Calculated properties

- SiO2/4H-SiC (polar faces, model 3), C dangling bond (backed by three Si) with added F (charge 0; at the interface at the C face (000-1) of 4H-SiC; nearest its centre are C at 0.7 Å, F at 0.7 Å and Si at 2.2 Å) in a stack: PBEsol on HSE06 geometries (remark: atoms' shifts narrowly missed their lab check; one small model of the interface) change in C 1s binding energy on introducing the defect (initial-state model, 5-atom average at 3.2 Å from the defect centre) 0.03 eV, defect-induced initial-state O 1s core-level shift for one atom 3.2 Å from the defect center -0.13 eV, defect-induced initial-state Si 2p core-level shift for one atom 3.2 Å from the defect center -0.06 eV, defect-induced initial-state Si 2p core-level shift for one atom 3.3 Å from the defect center -0.05 eV, change in C 1s binding energy on introducing the defect (initial-state model, 2-atom average at 3.6 Å from the defect centre) 0.05 eV, defect-induced initial-state C 1s core-level shift for one atom 3.7 Å from the defect center 0.07 eV
- Al2O3 layer on the 4H-SiC(0001) surface, C dangling bond (backed by three Si) (charge -1; 0.9 Å into the 4H-SiC from the interface at the C face (000-1) of 4H-SiC; nearest its centre are C at 0.0 Å, Si at 1.8 Å and Si at 1.8 Å) in a stack: PBEsol on HSE06 geometries (remark: atoms' shifts narrowly missed their lab check; one small model of the interface) defect-induced initial-state C 1s core-level shift for one atom 3.0 Å from the defect center -0.53 eV, mean initial-state O 1s core-electron binding energy shift (ΔCEBE) induced by the defect on 2 atoms lying 3.1 Å from its centre, the lower in value of 2 classes at that radius -0.70 eV, defect-induced initial-state O 1s binding-energy shift for one atom 3.1 Å from the defect center (higher-valued of 2 site types at that distance) -0.17 eV, initial-state C 1s binding-energy shift caused by the defect (mean over 2 atoms 3.1 Å from the defect's centre, the 3rd highest in value of 3 sorts there) -0.45 eV, initial-state C 1s binding-energy shift caused by the defect (mean over 3 atoms 3.1 Å from the defect's centre, the 2nd highest in value of 3 sorts there) -0.35 eV, initial-state C 1s binding-energy shift caused by the defect (mean over 2 atoms 3.1 Å from the defect's centre, the highest in value of 3 sorts there) -0.28 eV